DFT results

LAK on r2SCAN geometries predicts that an O atom (bonded to 1 In and 2 Zn; 2.02 Å from the defect) at interstitial H (charge -1; as a hydroxyl; nearest metals Zn at 2.4 Å, Zn at 2.5 Å, Zn at 2.6 Å, Zn at 2.8 Å and In at 3.3 Å) in amorphous oxide of In and Zn in the atomic ratio 1:1 (remark: such values missed their lab check; a learned potential made the glass; it may ionize in a larger cell; metals trap two of the electrons, and in HSE06 such forms are almost never as stable as charge +1) has a NQCC C_Q for ¹⁷O of 3.84 MHz.
r2SCAN on r2SCAN+rVV10 geometries predicts that a Sn atom (in Br2HOSn; bonded to O and 2 Br, and to 3 O of the surface) of the adsorbed product of the step O-SnBr3* + H2O → O-SnBr2(OH)* + HBr (earlier: SnBr4 binds at O-H and loses Br as HBr) on amorphous InGaZnO4 with 6.9 OH per nm² (coverage 0.86 per nm²) (remark: one small patch, and a learned potential made the glass; the surface is metastable, as it has a lower form; the product may have lower forms) has a Q_Bader of Sn (ground state) of 2.26 e, a final-state Bader charge of Sn, including the core-hole charge of 2.45 e and a gain in QTAIM electron population of the adsorbate due to the core hole (exaggerates the charge transfer) of 0.36.
BEEF-vdW + harmonic transition-state theory on rescaled rev-vdW-DF2 geometries and vibrations gives outward diffusion of C at the ferromagnetic Ni(111) surface (2.1 C atoms/nm², from its most stable site up to 2.15 Å deep to that on the surface) (remark: the same calculation in rev-vdW-DF2 missed its lab check) a rate constant at 200 °C expressed as log₁₀(k/s⁻¹) of 0.3, a rate constant at 300 °C expressed as log₁₀(k/s⁻¹) of 2.5 and a rate constant at 400 °C expressed as log₁₀(k/s⁻¹) of 4.1.
r2SCAN+rVV10 predicts that the etch step (*GeF)(*Si)2SiF + F2(g) → (*GeF)(*Si)SiF2 + *SiF (F2 breaking the Si-Si back bond) on (100)-oriented Si0.5Ge0.5 with a 2×1 surface whose dimer atoms each carry one F (1.22 nm² surface cell, reaction at Si breaking its 2.35 Å bond, initial-state bond distances 1.59 Å (F), 2.35 Å (Si), 2.35 Å (Si) and 2.47 Å (Ge)) (remark: its k-points omit Γ, so the gap may be too wide; one random arrangement of the alloy) has a highest occupied level of the slab relative to the vacuum level before reaction of -7.05 eV, a slab LUMO energy vs. vacuum before the reaction step of -5.64 eV, a vacuum-aligned highest occupied level of the product slab, free of gaseous products of -7.10 eV and a lowest unoccupied energy level of the slab relative to vacuum after the reaction step and removal of any gaseous product of -5.47 eV.
HSE06 on r2SCAN geometries gives a Ga atom (bonded to 4 O at 1.79 to 1.87 Å) in amorphous multicomponent oxide with In, Ga and Zn cations in a mole ratio of 5:1:3 (melt-quench model no. 5, without defects) (remark: such values missed their lab check; a learned potential made the glass) a C_Q (e²qQ/h) of ⁷¹Ga of 8.2 MHz.
r2SCAN ΔSCF on HSE06 geometries gives an O atom (bonded to 2 Si at 1.61 to 1.66 Å with an angle of 122°; 4.2 Å from the defect's centre; 1.6 Å into the amorphous SiO2 from the interface) at an O vacancy (charge +2; 0.4 Å into the orthorhombic Hf0.5Zr0.5O2 from the interface) in a stack of orthorhombic Hf0.5Zr0.5O2(100)/amorphous SiO2 stack (remark: atoms' shifts narrowly missed their lab check; one small model of the interface; the alloy is an ordered stand-in) an O 1s core-level shift relative to the same atom in the defect-free structure of 2.64 eV.
harmonic transition-state theory on r2SCAN+rVV10//rev-vdW-DF2 predicts that the reaction SiBrN(CH3)2* → SiN(CH3)2* + Br* on Si-terminated HfSi(210) (axes b < c < a) (remark: the same calculation in rev-vdW-DF2 missed its lab check on barriers) has a log10 of the forward rate constant in s⁻¹ at 200 °C of 11.7, a log10 of the forward rate constant in s⁻¹ at 300 °C of 11.9, a log10 of the forward rate constant in s⁻¹ at 400 °C of 12.0 and a log10 of the reverse rate constant in s⁻¹ at 300 °C, per site at unit coverages of 9.3.
LAK with a full core hole on r2SCAN geometries gives an O atom (of a hydroxyl; neighbours Ga at 1.94 Å (which has 4 O), In at 2.29 Å (5 O), In at 2.35 Å (6 O); H at 0.978 Å; 0.98 Å from the defect) at interstitial H (charge +1; as a hydroxyl; nearest metals Ga at 2.4 Å, In at 2.6 Å, In at 2.7 Å, In at 3.4 Å and In at 3.6 Å) in amorphous In-Ga oxide (In:Ga = 3:1) (1 eV broadening, energy scale calibrated to ZnO's measured peak) (remark: such values missed their lab check; a learned potential made the glass) an O K-edge absorption onset at a cross section of 0.25 Mb of 534.20 eV, an E_centroid (O K-edge XAS, 528–548 eV) of 539.20 eV, an energy position of peak 1 of 3 in the O K-edge X-ray absorption near-edge structure of 536.2 eV, an O K-edge XAS peak position (peak 2 of 3) of 540.6 eV and an energy position of peak 3 of 3 in the O K-edge absorption spectrum of 543.6 eV.
DFT (LDA) predicts that zinc blende Zn0.67Mg0.33O with Sr on 16.7% of the cation sites (stress-free, one quasi-random Zn24Mg16Sr8O48 cell) (remark: not checked against measurements) has an energy relative to the wurtzite phase of 31.8 meV per formula unit.
DFT-r2SCAN gives the Mg_Si substitutional defect at the (131) twin boundary in C54-type TiSi2 (Si-site substitution at a distance of 1.4 Å from the boundary plane, 0.73 nm² per solute atom, lattice parameters ordered a < b < c) (remark: not checked against measurements) an E_seg relative to a substitutional site in bulk TiSi2 (negative if bound) of -0.47 eV.
r2SCAN+rVV10 gives the etch step (*Si)2(*SiH)SiH + H(g) → (*Si)2SiH2 + *SiH• (H• breaking the Si-Si dimer bond; biaxially strained by +2%) on (2×1) Si(100) with one hydrogen atom chemisorbed on each atom of the surface dimers (lateral cell size: 1.23 nm²) (remark: this method missed its lab check on barriers; for an etchant aimed at that atom, though a free one may go elsewhere; no saddle was found; semilocal DFT tends to lower or remove radicals' barriers) a ΔE‡ relative to the initial state of the path of 0.00 eV.
HSE06 ΔSCF on r2SCAN geometries gives the N-Y pair (N_O–Y_Zr) in ZrHfO4 [Pc] (polar orthorhombic phase, Hf and Zr in alternate (001) planes, charge +2, on the O site with 2 Hf at 2.04 to 2.13 Å and 1 Zr at 2.17 Å, atom: Hf with 6 O at 2.08 to 2.22 Å and 1 N at 2.27 Å, 2.2 Å from the defect) (remark: such values missed their lab check, which had only other elements; the frozen core may make Hf's shifts 10 to 20% too large) a change in hafnium 4f binding energy from its perfect-crystal value of 0.20 eV.